DFT results

* H-terminated Si(001)-(2×1) under −3.0% biaxial strain, neutral Bi atom on Si's site, 2.22 nm² surface cell: rev-vdW-DF2//r²SCAN+rVV10 (remark: r2SCAN+rVV10 missed its lab check; a state is metallic, and so sensitive to the k-mesh) segregation energy from the ninth atomic layer to the second atomic layer (negative if favourable) -0.19 eV, segregation energy from the ninth atomic layer to the third atomic layer (between the dimer rows) (negative if favourable) -0.07 eV, segregation energy from the ninth atomic layer to the third atomic layer (under a dimer row) (negative if favourable) 0.03 eV, segregation energy from the ninth atomic layer to the fourth atomic layer (between the dimer rows) (negative if favourable) -0.13 eV, segregation energy from the ninth atomic layer to the fourth atomic layer (under a dimer row) (negative if favourable) 0.17 eV, segregation energy from the ninth atomic layer to the sixth atomic layer (negative if favourable) 0 eV
* clean Si(001)-(2×1) under +3.0% biaxial strain, neutral Sb atom on Si's site, surface cell area 2.51 nm²: r²SCAN+rVV10 (remark: this method missed its lab check; a bare dimer is flat rather than buckled in some state; on this stretched face a flat dimer may be lower; the reference has a trapped carrier, so it depends on that one's depth) segregation energy from the ninth atomic layer to the second atomic layer (negative if favourable) -0.45 eV, segregation energy from the ninth atomic layer to the third atomic layer (between the dimer rows) (negative if favourable) -0.35 eV, segregation energy from the ninth atomic layer to the fourth atomic layer (between the dimer rows) (negative if favourable) -0.30 eV, segregation energy from the ninth atomic layer to the fourth atomic layer (under a dimer row) (negative if favourable) -0.30 eV, segregation energy from the ninth atomic layer to the sixth atomic layer (negative if favourable) -0.13 eV
* clean Si(001)-(2×1) surface with Ge as the topmost atomic layer, neutral Al atom on Si's site, surface cell area 2.36 nm²: RPBE//r²SCAN+rVV10 (remark: r2SCAN+rVV10 missed its lab check; may include the trapping of the dopant's carrier) segregation energy from the ninth atomic layer to the second atomic layer (negative if favourable) -0.44 eV, segregation energy from the ninth atomic layer to the third atomic layer (between the dimer rows) (negative if favourable) -0.37 eV, segregation energy from the ninth atomic layer to the third atomic layer (under a dimer row) (negative if favourable) -0.45 eV, segregation energy from the ninth atomic layer to the fourth atomic layer (between the dimer rows) (negative if favourable) -0.27 eV, segregation energy from the ninth atomic layer to the fourth atomic layer (under a dimer row) (negative if favourable) -0.12 eV, segregation energy from the ninth atomic layer to the sixth atomic layer (negative if favourable) -0.06 eV